According to r2SCAN, GaNbMn2 in P4/mmm has a DOS at the Fermi level of 0.61 per eV per atom.
At the r²SCAN+rVV10 level, Pd3PtIn2Te6 in P-3m1 shows an energy width ΔE of the hyperbolic window of 0.00 eV and an interband ε2 averaged over 800–2500 nm of 45.
According to r²SCAN+rVV10, C12H14Cu3I3N4S in P-1 has a mean net atomic charge of Cu from Bader analysis of 0.47 e, a mean net atomic charge of C from Bader analysis of 0.34 e, a mean net atomic charge of N from Bader analysis of -1.29 e, a mean net atomic charge of H from Bader analysis of 0.07 e, a mean net atomic charge of S from Bader analysis of 0.01 e and a mean net atomic charge of I from Bader analysis of -0.45 e.
According to r²SCAN+U, WO2 in P42/mnm (remark: metallic, and in good metals electrons carry most of the heat) has a bulk-to-shear modulus ratio of 2.62, a longitudinal sound velocity of 6.20 km s⁻¹, a S-wave velocity VS of 3.12 km s⁻¹, a Debye-averaged speed of sound of 3.49 km s⁻¹, a ΘD of 458 K and a minimum lattice thermal conductivity of 1.3 W/mK.